SiH$_2$Cl–Cl bond-breaking step SiH$_2$Cl$_2$* → SiH$_2$Cl* + Cl* on Si-terminated TaSi$_2$(10$\bar{1}$2) with 7.9 CH$_3$ nm⁻² preadsorbed, slab area 1.53 × 10⁻¹⁴ cm² per cell; harmonic transition-state theory on r²SCAN+rVV10//rev-vdW-DF2 (remark: the same calculation in rev-vdW-DF2 missed its lab check on clean surfaces' barriers; the layer has a lower arrangement that the search missed; the surface itself rearranges; the layer rearranges into a higher form than its reference, and a lower one may exist; the barrier may be far too high, as the top wasn't joined to the reactant; no saddle, as the path falls straight to the products; further bonds break past the saddle); log10 of the reaction probability per collision from the gas (300 °C, if the layer doesn't block it) -21.2